DFT results

Within r2SCAN meta-GGA, interstitial S at the 30° Shockley partial in Si in Fd-3m (Burgers vector 1/6⟨112⟩, line along ⟨110⟩, glide plane (111), core structure: glide set, with its core atoms paired along the line, one defect per 15.4 Å of line) is found to have a distance from S to its nearest atom (in the bulk, charge 0) of 2.1 Å, a Löwdin charge of S (in the bulk, charge 0) of -0.22 e and a relaxation volume (in the bulk, charge 0) of 18.8 Å³.
Within r2SCAN meta-GGA, Al-site S at the energy barrier top for 1/6[11-2] shear on (111) in Al (aluminum) in Fm-3m is found to have a distance from S to its nearest atom (on the site nearest the fault plane) of 2.313 Å, a distance from S to its nearest atom (far from the fault) of 2.388 Å and a relaxation volume (far from the fault) of 6.6 Å³.
Within r2SCAN meta-GGA, C-site S at the C-core 90° partial (Shockley type, basal plane) in SiC (silicon carbide) in P6_3mc (4H polytype, Burgers vector 1/3⟨1-100⟩, line along ⟨11-20⟩, glide plane (0001), core structure: glide set, with the double-period reconstruction, one defect per 12.3 Å of line) is found to have a distance from S to its nearest atom (in the bulk, charge +2) of 2.18 Å and a Löwdin charge of S (in the bulk, charge +2) of 0.00 e.
S substituting for As at the As core of a 30° Shockley partial in GaAs (gallium arsenide) in F-43m (Burgers vector 1/6⟨112⟩, line along ⟨110⟩, glide plane (111), core structure: glide set, with its core atoms paired along the line, one defect per 16.0 Å of line) was studied in r2SCAN meta-GGA, where its distance from S to its nearest atom (at the core, charge -1) equals 2.33 Å, its Löwdin charge of S (at the core, charge -1) equals -0.21 e, its distance of its best site from the core's centre (charge -1) equals 1.0 Å and its excess Voronoi volume of its best site in the clean core (charge -1) equals 5.3 %.
S on W's site at the 1/2⟨111⟩ screw dislocation in W in Im-3m (Burgers vector 1/2⟨111⟩, line along ⟨111⟩, one defect per 8.2 Å of line) was studied in DFT (PBEsol), where its distance from S to its nearest atom (at the core) equals 2.52 Å, its Löwdin charge of S (at the core) equals -0.02 e, its distance of its best site from the core's centre equals 1.7 Å and its excess Voronoi volume of its best site in the clean core equals 3.4 %.
Within RPBE, interstitial S atom at a basal edge dislocation with b = 1/3⟨11-20⟩ in Co (cobalt) in P6_3/mmc (Burgers vector 1/3⟨11-20⟩, line along ⟨1-100⟩, glide plane (0001), one defect per 8.7 Å of line) is found to have a distance from S to its nearest atom (in the bulk) of 2.01 Å, a Löwdin charge of S (in the bulk) of -0.10 e and a Hirshfeld moment of S (in the bulk) of 0.04 μB.
Interstitial S at the 1/2⟨110⟩ edge dislocation in Ir in Fm-3m (Burgers vector 1/2⟨110⟩, line along ⟨112⟩, glide plane (111), one defect per 9.4 Å of line) was studied in DFT (PBEsol), where its distance from S to its nearest atom (in the bulk) equals 2.16 Å and its Löwdin charge of S (in the bulk) equals 0.47 e.
Sulfur interstitial at a screw dislocation with Burgers vector b = 1/2⟨111⟩ in Mo (molybdenum) in Im-3m (Burgers vector 1/2⟨111⟩, line along ⟨111⟩, one defect per 8.1 Å of line) was studied in DFT (PBEsol), where its distance from S to its nearest atom (at the core) equals 2.26 Å, its Löwdin charge of S (at the core) equals 0.26 e, its distance of its best site from the core's centre equals 1.4 Å and its excess Voronoi volume of its best site in the clean core equals 2.8 %.
Sulfur interstitial at an edge dislocation with Burgers vector b = 1/2⟨110⟩ in Rh (rhodium metal) in Fm-3m (Burgers vector 1/2⟨110⟩, line along ⟨112⟩, glide plane (111), one defect per 9.3 Å of line) was studied in DFT (PBEsol), where its distance from S to its nearest atom (at the core) equals 2.16 Å, its Löwdin charge of S (at the core) equals 0.31 e, its distance of its best site from the core's centre equals 4.6 Å and its excess Voronoi volume of its best site in the clean core equals 5.7 %.